* AlCl3 adsorbed on Rh(100): rev-vdW-DF2 d(Al_ads–Rh_surf), shortest 2.42 Å, d(Cl_ads–Rh_surf), shortest 2.44 Å, longest intra-adsorbate Al-Cl bond length 2.33 Å